Calculated properties

- orthorhombic Y$_{2}$FeGe$_{4}$ (yttrium iron germanide) (space group Amm2, no. 38): DFT-r2SCAN mean E$_{vac}$ for a set of vacancies 0.88 eV
- TiSb2 (space group I4/mcm): r²SCAN+rVV10 mean E$_{vac}$ for a set of vacancies 1.91 eV
- tetragonal Ti-Rh-Cu compound TiRh$_{2}$Cu (space group P4/mmm, no. 123): DFT-r2SCAN mean E$_{vac}$ for a set of vacancies 2.04 eV
- MnFe6Si (space group Cmmm): DFT-r2SCAN mean E$_{vac}$ for a set of vacancies 1.62 eV
- orthorhombic Mg-Pd-Ga compound Mg$_{4}$PdGa$_{3}$ (space group Pmm2, no. 25): DFT-r2SCAN mean E$_{vac}$ for a set of vacancies 0.56 eV
- Zr4GaN2 (space group Cmcm): DFT-r2SCAN mean E$_{vac}$ for a set of vacancies 1.74 eV
- cubic Sr-Ca-Al compound SrCaAl$_{4}$ (space group F$\bar{4}$3m, no. 216): DFT-r2SCAN mean E$_{vac}$ for a set of vacancies 1.21 eV
- orthorhombic La-Ir-Pt compound La$_{5}$Ir$_{2}$Pt$_{2}$ (space group Cmce, no. 64): DFT-r2SCAN mean E$_{vac}$ for a set of vacancies 0.91 eV